| Formula | Space group | Method | Remark | Mixing energy relative to YCuOSe and YCuOS in the P4/nmm structure [meV atom⁻¹] |
|---|---|---|---|---|
| Y$_{4}$Cu$_{4}$O$_{4}$SeS$_{3}$ | I4mm | r²SCAN+rVV10 | doubtful: it includes the strain energy of another functional's geometry | 1.789 |